## gas-phase reaction Ga(Me-amd)3 → Ga(Me-amd)2 + Me-amd, Me-amd: N,N'-dimethylacetamidinato
a collision-limit estimate on PBE0-D3(BJ) results
remark: not checked against measurements
log10 of an upper bound on the high-pressure rate constant in s⁻¹ at 200 °C: -17.5
log10 of an upper bound on the high-pressure rate constant in s⁻¹ at 300 °C: -10.8
log10 of an upper bound on the high-pressure rate constant in s⁻¹ at 400 °C: -6.1

## the gas-phase reaction VCl2 → VCl + Cl
a collision-limit estimate on ωB97M(2)//PBE0-D3(BJ) results
remark: not checked against measurements
log10 of an upper bound on the high-pressure rate constant in s⁻¹ at 200 °C: -35.2
log10 of an upper bound on the high-pressure rate constant in s⁻¹ at 300 °C: -26.1
log10 of an upper bound on the high-pressure rate constant in s⁻¹ at 400 °C: -19.7

## the gas-phase reaction ZrI(OMe)3 → ZrI(OMe)2 + OMe
a collision-limit estimate on ωB97M-V//PBE0-D3(BJ) results
remark: not checked against measurements
log10 of an upper bound on the high-pressure rate constant in s⁻¹ at 200 °C: -32.6
log10 of an upper bound on the high-pressure rate constant in s⁻¹ at 300 °C: -23.5
log10 of an upper bound on the high-pressure rate constant in s⁻¹ at 400 °C: -17.1

## gas-phase reaction GeMe2Cl2 → GeMeCl2 + Me
a collision-limit estimate on ωB97M(2)//PBE0-D3(BJ) results
remark: not checked against measurements
log10 of an upper bound on the high-pressure rate constant in s⁻¹ at 200 °C: -18.7
log10 of an upper bound on the high-pressure rate constant in s⁻¹ at 300 °C: -12.2
log10 of an upper bound on the high-pressure rate constant in s⁻¹ at 400 °C: -7.6

## gas-phase reaction [GaMe2(OEt)]2 → 2 GaMe2(OEt)
a collision-limit estimate on ωB97M-V//PBE0-D3(BJ) results
remark: not checked against measurements
log10 of an upper bound on the high-pressure rate constant in s⁻¹ at 200 °C: -0.5
log10 of an upper bound on the high-pressure rate constant in s⁻¹ at 300 °C: 3.1
log10 of an upper bound on the high-pressure rate constant in s⁻¹ at 400 °C: 5.6

## the gas-phase reaction La(EtCp)3 → La(EtCp)2 + EtCp
a collision-limit estimate on ωB97M-V//PBE0-D3(BJ) results
remark: not checked against measurements
log10 of an upper bound on the high-pressure rate constant in s⁻¹ at 200 °C: -27.0
log10 of an upper bound on the high-pressure rate constant in s⁻¹ at 300 °C: -18.6
log10 of an upper bound on the high-pressure rate constant in s⁻¹ at 400 °C: -12.6

## gas-phase reaction GeMe3Br → GeMe3 + Br
a collision-limit estimate on ωB97M(2)//PBE0-D3(BJ) results
remark: not checked against measurements
log10 of an upper bound on the high-pressure rate constant in s⁻¹ at 200 °C: -25.1
log10 of an upper bound on the high-pressure rate constant in s⁻¹ at 300 °C: -17.8
log10 of an upper bound on the high-pressure rate constant in s⁻¹ at 400 °C: -12.7

## gas-phase reaction ZnI → Zn + I
a collision-limit estimate on CCSD(T)//PBE0-D3(BJ) results
remark: not checked against measurements
log10 of an upper bound on the high-pressure rate constant in s⁻¹ at 200 °C: 3.0
log10 of an upper bound on the high-pressure rate constant in s⁻¹ at 300 °C: 4.9
log10 of an upper bound on the high-pressure rate constant in s⁻¹ at 400 °C: 6.2

## gas-phase reaction SF → S + F
a collision-limit estimate on ωB97M-V//PBE0-D3(BJ) results
remark: not checked against measurements
log10 of an upper bound on the high-pressure rate constant in s⁻¹ at 200 °C: -24.5
log10 of an upper bound on the high-pressure rate constant in s⁻¹ at 300 °C: -17.6
log10 of an upper bound on the high-pressure rate constant in s⁻¹ at 400 °C: -12.7

## gas-phase reaction TeCl(NEtMe) → TeCl + NEtMe
a collision-limit estimate on ωB97M(2)//PBE0-D3(BJ) results
remark: not checked against measurements; spin-orbit coupling is treated only roughly
log10 of an upper bound on the high-pressure rate constant in s⁻¹ at 200 °C: -3.7
log10 of an upper bound on the high-pressure rate constant in s⁻¹ at 300 °C: 0.2
log10 of an upper bound on the high-pressure rate constant in s⁻¹ at 400 °C: 2.9

## gas-phase reaction Fe(chd)(CO)3 → Fe(chd)(CO)2 + CO, chd: 1,3-cyclohexadiene
a collision-limit estimate on r2SCAN-D4//PBE0-D3(BJ) results
remark: not checked against measurements; a ground state's spin is unsure
log10 of an upper bound on the high-pressure rate constant in s⁻¹ at 200 °C: -5.2
log10 of an upper bound on the high-pressure rate constant in s⁻¹ at 300 °C: -1.1
log10 of an upper bound on the high-pressure rate constant in s⁻¹ at 400 °C: 1.8

## gas-phase reaction [Ba(OEt)2]2 → 2 Ba(OEt)2
a collision-limit estimate on ωB97M-V//PBE0-D3(BJ) results
remark: not checked against measurements
log10 of an upper bound on the high-pressure rate constant in s⁻¹ at 200 °C: -3.0
log10 of an upper bound on the high-pressure rate constant in s⁻¹ at 300 °C: 1.2
log10 of an upper bound on the high-pressure rate constant in s⁻¹ at 400 °C: 4.0

## gas-phase reaction Cu(hfac)(vtms) → Cu(hfac) + SiMe3(vinyl), hfac: hexafluoroacetylacetonato, vtms: vinyltrimethylsilane
a collision-limit estimate on r2SCAN-D4//PBE0-D3(BJ) results
remark: not checked against measurements
log10 of an upper bound on the high-pressure rate constant in s⁻¹ at 200 °C: -4.1
log10 of an upper bound on the high-pressure rate constant in s⁻¹ at 300 °C: 0.1
log10 of an upper bound on the high-pressure rate constant in s⁻¹ at 400 °C: 3.0

## gas-phase reaction SeMe(SH) → SeMe + SH
a collision-limit estimate on ωB97M(2)//PBE0-D3(BJ) results
remark: not checked against measurements
log10 of an upper bound on the high-pressure rate constant in s⁻¹ at 200 °C: -9.6
log10 of an upper bound on the high-pressure rate constant in s⁻¹ at 300 °C: -5.0
log10 of an upper bound on the high-pressure rate constant in s⁻¹ at 400 °C: -1.8

## gas-phase reaction GeH3(OtBu) → GeH2(OtBu) + H
a collision-limit estimate on CCSD(T)//PBE0-D3(BJ) results
remark: not checked against measurements
log10 of an upper bound on the high-pressure rate constant in s⁻¹ at 200 °C: -21.8
log10 of an upper bound on the high-pressure rate constant in s⁻¹ at 300 °C: -15.0
log10 of an upper bound on the high-pressure rate constant in s⁻¹ at 400 °C: -10.3

## gas-phase reaction [AlMe2Br]2 → 2 AlMe2Br
a collision-limit estimate on ωB97M(2)//PBE0-D3(BJ) results
remark: not checked against measurements
log10 of an upper bound on the high-pressure rate constant in s⁻¹ at 200 °C: 6.2
log10 of an upper bound on the high-pressure rate constant in s⁻¹ at 300 °C: 8.4
log10 of an upper bound on the high-pressure rate constant in s⁻¹ at 400 °C: 9.9